Q: What does DFT (PBEsol) give for Zr2Al3 (Fdd2) (-2% (001) biaxial strain)?
A: The density of states within about 0.2 eV of the Fermi level is 0.549 states/eV per atom, the energy relative to the unstrained cell is 11.53 meV/atom and the mean in-plane stress, positive in tension is -5.264 GPa.

Task: estimate the optPBE-vdW result for Rh5Co (P-3m1).
Answer: density of states within about 0.2 eV of the Fermi level 1.398 states/eV per atom, spin polarisation near the Fermi level -8.03 % and largest spin moment on one atom 1.735 μB

Q: What does DFT (PBEsol) give for Ti3SnN (Cmcm)?
A: The density of states within about 0.2 eV of the Fermi level is 0.611 states/eV per atom, the shear modulus (Hill average) is 72.49 GPa, the Young's modulus (Hill average) is 187.4 GPa, the Poisson's ratio (Hill average) is 0.293, the longitudinal speed of sound in a polycrystal is 6.276 km/s and the transverse speed of sound in a polycrystal is 3.398 km/s.

Task: estimate the BEEF-vdW result for NbRe2S2Se4 (P3m1).
Answer: density of states within about 0.2 eV of the Fermi level 0.906 states/eV per atom

Task: estimate the DFT (PBEsol) result for FeCo2Ge (P4/mmm) (+0.8% biaxial strain in the (001) plane).
Answer: density of states within about 0.2 eV of the Fermi level 0.757 states/eV per atom, mean Fermi velocity 2.621 10⁵ m/s, spin polarisation near the Fermi level -52.18 %, largest spin moment on one atom 2.720 μB, magnetocrystalline anisotropy (positive for an easy axis) -0.054 meV/atom and magnetocrystalline anisotropy per volume (positive for an easy axis) -0.762 MJ/m³

Q: What does r2SCAN-L give for Ni5LiP (P4/mmm) (uniaxially strained by +4.5% along [110], zero transverse strain)?
A: The density of states within about 0.2 eV of the Fermi level is 0.950 states/eV per atom, the spin polarisation near the Fermi level is -49.34 % and the largest spin moment on one atom is 0.353 μB.

Q: What does DFT (PBEsol) give for YbPt5 (P6/mmm)?
A: The density of states within about 0.2 eV of the Fermi level is 0.575 states/eV per atom.

Task: estimate the DFT-LDA result for Ag3Al5 (Cm) (+2% (001) biaxial strain).
Answer: density of states within about 0.2 eV of the Fermi level 0.292 states/eV per atom

Task: estimate the optB88-vdW result for marcasite-type nickel diarsenide (+2.25% (001) biaxial strain, out-of-plane dimension fixed).
Answer: density of states within about 0.2 eV of the Fermi level 0.425 states/eV per atom

Q: What does r2SCAN+D3(BJ) give for Sn3S3Se2Te (P3m1)?
A: The density of states within about 0.2 eV of the Fermi level is 0.152 states/eV per atom.

Task: estimate the HSE06 hybrid DFT result for W3VCrN5 (R3m) (at a pressure of 1.5 GPa) (remark: not the ground state).
Answer: density of states within about 0.2 eV of the Fermi level 0.260 states/eV per atom, spin polarisation near the Fermi level 9.07 % and largest spin moment on one atom 2.580 μB

Task: estimate the MN15-L result for Nb4HgAlC2 (P-6m2).
Answer: density of states within about 0.2 eV of the Fermi level 0.365 states/eV per atom

Task: estimate the r2SCAN meta-GGA result for nickel trialuminide (Pmmm) (-1.6% (010) biaxial strain).
Answer: density of states within about 0.2 eV of the Fermi level 0.392 states/eV per atom, mean Fermi velocity 7.436 10⁵ m/s, energy relative to the unstrained cell 4.997 meV/atom and mean in-plane stress, positive in tension -3.714 GPa

Q: What does HSE06+D3(BJ) give for W2TiS2Se4 (P3m1)?
A: The density of states within about 0.2 eV of the Fermi level is 0.147 states/eV per atom.

Task: estimate the r2SCAN meta-GGA result for Co3Sn2Pd2Ni (P-4m2).
Answer: density of states within about 0.2 eV of the Fermi level 0.526 states/eV per atom, spin polarisation near the Fermi level -26.97 % and largest spin moment on one atom 1.811 μB

Task: estimate the DFT-LDA result for Pt3S2Se2Te2 (P3m1).
Answer: density of states within about 0.2 eV of the Fermi level 0.275 states/eV per atom